Calculated properties

r²SCAN molecular dynamics run on clean Ru(0001), one impact of a neutral 25 eV F atom, normal incidence, impact parameters 0.77 Å to top-layer Ru and 1.30 Å to Ru at depth 2.0 Å, slab at 0 K, depth measured from the topmost host atom, positive inward (remark: one trajectory, not a mean) finished: potential energy change at 28.3 fs = 0.20 eV, potential energy change at 33 fs = 0.72 eV, potential energy change at 37.6 fs = 1.96 eV, potential energy change at 46.8 fs = 2.75 eV, potential energy change at 51.6 fs = 3.18 eV, potential energy change at 92.7 fs = 6.93 eV
r²SCAN molecular dynamics run on β-Si3N4(0001) with 6.0 Si-H and 6.0 NH per nm², recoil ejection of H from the surface, kick along the outward normal to the H atom, which has 1 H-N bond to the surface and lies 0.37 Å below the highest atom, 1.50 nm² cell at 0 K, one trajectory after a recoil of 5.23 eV finished: potential energy change at 1.84 fs = 2.08 eV, potential energy change at 4.6 fs = 4.14 eV, potential energy change at 10.62 fs = 4.80 eV, potential energy change at 18.39 fs = 4.84 eV, potential energy change at 26.32 fs = 4.86 eV, potential energy change at 34.43 fs = 4.87 eV
r²SCAN molecular dynamics run on Mo(110), with half a layer of O in threefold hollows (2×1), one impact of a neutral 25 eV Kr atom, incident along the normal, on a line that passes 0.97 Å from Mo 0.1 Å below the top and 1.70 Å from Mo at the top, slab at 0 K, depths below the host's highest atom, negative above it (remark: one trajectory, not a mean) finished: potential energy change at 54.9 fs = 10.19 eV, potential energy change at 87.9 fs = 13.64 eV, potential energy change at 114.9 fs = 16.12 eV, potential energy change at 141.9 fs = 16.62 eV, potential energy change at 189.9 fs = 10.26 eV, potential energy change at 213.9 fs = 7.04 eV
r²SCAN molecular dynamics run on clean W(110), one impact of a neutral 75 eV Ar atom, normal incidence, impact parameters 0.87 Å to top-layer W and 0.84 Å to W at depth 2.1 Å, slab at 0 K, depth measured from the topmost host atom, positive inward (remark: one trajectory, not a mean) finished: potential energy change at 0.7 fs = -0.03 eV, potential energy change at 4.1 fs = 0.00 eV, potential energy change at 7.5 fs = 0.21 eV, potential energy change at 10.9 fs = 1.29 eV, potential energy change at 14.4 fs = 8.20 eV, potential energy change at 18.4 fs = 37.85 eV
r²SCAN molecular dynamics run on amorphous SiO2 surface with a free OH density of 1.4 nm⁻², one impact of a neutral 50 eV Ar atom, 30° off-normal incidence, trajectory 1.65 Å from O 0.6 Å beneath the top and 1.90 Å from Si 1.2 Å beneath the top, 0 K substrate, depths referenced to the uppermost host atom, positive downward, negative above it (remark: one trajectory, not a mean; a learned potential made the glass) finished: potential energy change at 348.5 fs = 15.02 eV, potential energy change at 389 fs = 15.03 eV
r²SCAN molecular dynamics run on clean Cu(111), one impact of a neutral 50 eV Ar atom, incidence along the surface normal, impact parameters of 1.39 Å and 1.43 Å with respect to two first-layer Cu atoms, surface temperature 0 K, depth counted downward from the top host atom (remark: one trajectory, not a mean) finished: potential energy change at 29.2 fs = 17.66 eV, potential energy change at 38.8 fs = 21.78 eV, potential energy change at 70.4 fs = 19.72 eV, potential energy change at 108.5 fs = 26.48 eV, potential energy change at 126.2 fs = 26.44 eV, potential energy change at 160.7 fs = 20.27 eV
r²SCAN molecular dynamics run on reconstructed bare m-HfO2 (001) doped with S on O sites (0.9 nm⁻²), recoil ejection of S from the surface, single trajectory, topmost S bonded to 3 Hf atoms of the slab and given 8.566 eV of kinetic energy along the outward normal, 1.06 nm² supercell, T = 0 K finished: potential energy change at 7.62 fs = 0.78 eV, potential energy change at 15.91 fs = 2.55 eV, potential energy change at 23.9 fs = 4.19 eV, potential energy change at 35.81 fs = 5.95 eV, potential energy change at 51.76 fs = 6.91 eV, potential energy change at 69.76 fs = 7.35 eV
r²SCAN molecular dynamics run on clean Co(0001), recoil ejection of Co from the surface, kick 50° from the outward normal at a random open azimuth to the outermost Co atom with 9 Co-Co bonds to the surface, 0.63 nm² cell at 0 K, single trajectory after a 8.514 eV recoil finished: potential energy change at 15.34 fs = 1.38 eV, potential energy change at 31.28 fs = 2.32 eV, potential energy change at 43.98 fs = 2.59 eV, potential energy change at 57.28 fs = 3.50 eV, potential energy change at 74.25 fs = 4.38 eV, potential energy change at 93.28 fs = 5.08 eV